{"formula": "SnSb₂Te₄", "case": "free-standing 2D crystal, under an in-plane biaxial strain of +1.6%", "xc": "PET-OMat-S (machine-learned potential)", "energy relative to the unstrained cell [meV/atom]": 3.083, "mean in-plane stress, positive in tension [N/m]": 1.235}